Calculated properties

- Ni₃Sc₅ in Pnma, orthorhombic: r²SCAN volume 18 Å³ per atom